Within LAK on r²SCAN geometries, a Ga atom (bonded to 4 O; 2.44 Å from the defect) at an O vacancy holding two H (charge +2; as one H on metal and a hydroxyl; the missing O was bonded to 2 Ga and 1 Zn; nearest metals Ga at 1.8 Å, Ga at 1.9 Å, Zn at 3.2 Å, Ga at 3.4 Å and Ga at 3.5 Å) in amorphous gallium zinc oxide with an atomic Ga:Zn ratio of 2:1 (remark: such values missed their lab check; a learned potential made the glass) is found to have a quadrupole interaction constant C_Q of the ⁷¹Ga nucleus of 14.1 MHz.
A Ga atom (bonded to 5 O; 3.79 Å from the defect) at interstitial H (charge -1; as H on metal; nearest metals Zn at 1.6 Å, Zn at 1.8 Å, Zn at 2.9 Å, In at 3.3 Å and Ga at 3.5 Å) in amorphous indium gallium zinc oxide with an atomic ratio of In:Ga:Zn = 1:2:1 was studied in r2SCAN (remark: such values missed their lab check; a learned potential made the glass; usually not the lowest form at this charge; includes a lasting rearrangement of the glass), where its quadrupole interaction constant C_Q of the ⁷¹Ga nucleus equals 33.6 MHz and its η (EFG) equals 0.25.
A Ga atom (bonded to 4 O; 3.33 Å from the defect) at interstitial H (charge -1; as a hydroxyl; nearest metals Zn at 2.4 Å, Zn at 2.6 Å, Zn at 2.6 Å, Zn at 2.6 Å and Zn at 2.7 Å) in amorphous gallium zinc oxide with an atomic Ga:Zn ratio of 1:2 was studied in LAK on r²SCAN geometries (remark: such values missed their lab check; a learned potential made the glass; metals trap two of the electrons, and in HSE06 such forms are almost never as stable as charge +1; includes a lasting rearrangement of the glass), where its quadrupole interaction constant C_Q of the ⁷¹Ga nucleus equals 11.8 MHz.
A Ga atom (bonded to 4 O; to 5 O without the defect; 2.85 Å from the defect) at interstitial H (charge +1; as a hydroxyl; nearest metals Ga at 2.3 Å, Ga at 2.5 Å, In at 2.8 Å, Ga at 2.8 Å and In at 3.3 Å) in amorphous indium gallium oxide with an atomic In:Ga ratio of 1:5 was studied in LAK on r²SCAN geometries (remark: such values missed their lab check; a learned potential made the glass; includes a lasting rearrangement of the glass), where its quadrupole interaction constant C_Q of the ⁷¹Ga nucleus equals 27.6 MHz.
Within r2SCAN, a Ga atom (bonded to 4 O; 3.45 Å from the defect) at interstitial H (charge -1; as a hydroxyl; nearest metals Ga at 2.4 Å, Ga at 2.6 Å, In at 2.6 Å, Ga at 2.7 Å and In at 3.0 Å) in amorphous In-Ga oxide (In:Ga = 1:2) (remark: such values missed their lab check; a learned potential made the glass; metals trap two of the electrons, and in HSE06 such forms are almost never as stable as charge +1) is found to have a quadrupole interaction constant C_Q of the ⁷¹Ga nucleus of -21.1 MHz and a η (EFG) of 0.22.
A Ga atom (bonded to 4 O at 1.83 to 1.89 Å) (the lower in coupling of 2 such) in amorphous gallium zinc oxide with an atomic Ga:Zn ratio of 5:1 (pristine, quenched model 3) was studied in r²SCAN with semicore states (remark: such values missed their lab check; a learned potential made the glass), where its quadrupole interaction constant C_Q of the ⁷¹Ga nucleus equals 12.9 MHz.
A Ga atom (bonded to 4 O; 2.43 Å from the defect) at an O vacancy holding two H (charge +2; as one H on metal and a hydroxyl; the missing O was bonded to 1 In, 2 Ga and 1 Zn; nearest metals Ga at 1.8 Å, Ga at 2.3 Å, In at 2.4 Å, Zn at 2.8 Å and Ga at 3.4 Å) in amorphous indium gallium zinc oxide with an atomic ratio of In:Ga:Zn = 2:3:1 was studied in LAK on r²SCAN geometries (remark: such values missed their lab check; a learned potential made the glass), where its quadrupole interaction constant C_Q of the ⁷¹Ga nucleus equals 16.0 MHz.
A Ga atom (with a share of the trapped electrons; neighbours O at 1.88, 1.90 and 1.94 Å; nearest metal In at 2.86 Å; 1.31 Å from the defect) at an O vacancy (charge 0; the missing O was bonded to 2 In and 2 Ga; nearest metals Ga at 1.3 Å, In at 1.9 Å, In at 2.2 Å, Ga at 2.6 Å and Ga at 3.6 Å) in amorphous In-Ga oxide (In:Ga = 1:1) was studied in HSE06 on r²SCAN geometries (remark: such values missed their lab check; a learned potential made the glass), where its quadrupole interaction constant C_Q of the ⁷¹Ga nucleus equals -16.8 MHz and its η (EFG) equals 0.61.
A Ga atom (bonded to 4 O and 1 H; to 4 O without the defect; 1.91 Å from the defect) at interstitial H (charge -1; as H on metal; nearest metals In at 1.8 Å, Ga at 1.9 Å, Ga at 2.3 Å, In at 2.6 Å and Ga at 3.7 Å) in amorphous In-Ga-Zn oxide (In:Ga:Zn = 3:2:1) was studied in LAK on r²SCAN geometries (remark: such values missed their lab check; a learned potential made the glass; usually not the lowest form at this charge; includes a lasting rearrangement of the glass), where its quadrupole interaction constant C_Q of the ⁷¹Ga nucleus equals -10.0 MHz.
A Ga atom (bonded to 5 O; 3.85 Å from the defect) at interstitial H (charge -1; as a hydroxyl; nearest metals Ga at 2.4 Å, Ga at 2.5 Å, Ga at 2.6 Å, Ga at 2.6 Å and Ga at 2.9 Å) in Ga2O3 in the amorphous phase was studied in LAK on r²SCAN geometries (remark: such values missed their lab check; a learned potential made the glass; metals trap two of the electrons; includes a lasting rearrangement of the glass), where its quadrupole interaction constant C_Q of the ⁷¹Ga nucleus equals -14.9 MHz.
A Ga atom (bonded to 4 O; 3.79 Å from the defect) at interstitial H (charge +1; as a hydroxyl; nearest metals Zn at 2.5 Å, Ga at 2.5 Å, Ga at 2.5 Å, Ga at 2.6 Å and Zn at 2.8 Å) in amorphous gallium zinc oxide with an atomic Ga:Zn ratio of 1:1 was studied in HSE06 on r²SCAN geometries (remark: such values missed their lab check; a learned potential made the glass; includes a lasting rearrangement of the glass; the sign means little, as η is near 1), where its quadrupole interaction constant C_Q of the ⁷¹Ga nucleus equals 10.3 MHz.
A Ga atom (bonded to 4 O; 2.95 Å from the defect) at an O vacancy (charge +2; the missing O was bonded to 2 Ga and 1 Zn; nearest metals Ga at 2.0 Å, Zn at 2.2 Å, Ga at 2.2 Å, Ga at 2.9 Å and Ga at 2.9 Å) in amorphous indium gallium zinc oxide with an atomic ratio of In:Ga:Zn = 1:3:2 was studied in HSE06 on r²SCAN geometries (remark: such values missed their lab check; a learned potential made the glass), where its quadrupole interaction constant C_Q of the ⁷¹Ga nucleus equals 23.8 MHz.
A Ga atom (bonded to 4 O at 1.82 to 1.88 Å) (the 3rd highest in coupling of 3 such) in amorphous indium gallium zinc oxide with an atomic ratio of In:Ga:Zn = 1:4:1 (pristine, quenched model 4) was studied in LAK on r²SCAN geometries (remark: such values missed their lab check; a learned potential made the glass), where its quadrupole interaction constant C_Q of the ⁷¹Ga nucleus equals 14.3 MHz.
A Ga atom (bonded to 4 O; 3.81 Å from the defect) at interstitial H (charge +1; as a hydroxyl; nearest metals Zn at 2.3 Å, Zn at 2.5 Å, Zn at 2.8 Å, Ga at 3.1 Å and Zn at 3.1 Å) in amorphous In-Ga-Zn oxide (In:Ga:Zn = 3:1:2) was studied in LAK on r²SCAN geometries (remark: such values missed their lab check; a learned potential made the glass), where its quadrupole interaction constant C_Q of the ⁷¹Ga nucleus equals 10.8 MHz.
A Ga atom (bonded to 4 O; 3.63 Å from the defect) at an O vacancy with one H 2.3 Å away (charge -1; as H on metal; the missing O was bonded to 1 In and 2 Ga; the metals nearest to the vacant site are Ga at 1.5 Å, Zn at 1.6 Å, Zn at 2.3 Å, Ga at 2.5 Å and Ga at 3.0 Å) in InGaZnO4 in the amorphous phase was studied in r2SCAN (remark: such values missed their lab check; a learned potential made the glass; metals trap two of the electrons, and in HSE06 such forms are almost never as stable as charge +1), where its quadrupole interaction constant C_Q of the ⁷¹Ga nucleus equals 16.2 MHz and its η (EFG) equals 0.57.
Within r2SCAN, a Ga atom (bonded to 4 O; 3.32 Å from the defect) at interstitial H (charge -1; as a hydroxyl; nearest metals In at 2.4 Å, In at 2.5 Å, In at 2.5 Å, In at 2.9 Å and Ga at 3.2 Å) in amorphous indium gallium oxide with an atomic In:Ga ratio of 2:1 (remark: such values missed their lab check; a learned potential made the glass; it may ionize in a larger cell; metals trap two of the electrons, and in HSE06 such forms are almost never as stable as charge +1; includes a lasting rearrangement of the glass) is found to have a quadrupole interaction constant C_Q of the ⁷¹Ga nucleus of 20.6 MHz and a η (EFG) of 0.74.